DFT results

Within DFT (r2SCAN), SnGe4S3Te2 (R3m) (+0.8% biaxial strain in the (0001) plane) is found to have a volume of 24.8 A^3/atom. W3Pd2 (I4/mmm) was studied in HSE03, where its D(E) averaged from about 0.2 eV below to about 0.2 eV above E_F equals 0.622 states/eV per atom.